Ga2AsBi in P-4m2 (under 1 GPa) was studied in PET-OMat-S (machine-learned potential), where its volume equals 22.8 Å3/atom.